First-principles data

MgCdZn₂Se₄ in R3m, rhombohedral by r2SCAN+D3(BJ) => m_e* 0.14 m0
ScPt₅S in P4/mmm, tetragonal by HSE03+SOC => calculated band gap 0.00 eV
La3RuZn2 in P4/mmm, -1.6% biaxial strain in the (001) plane by HISS => calculated band gap 0.00 eV
Nb₃MoS₅Se₃ in P3m1, trigonal by r2SCAN+D3(BJ) (remark: without LO-TO splitting) => highest-frequency Γ mode without LO–TO splitting 438 cm^-1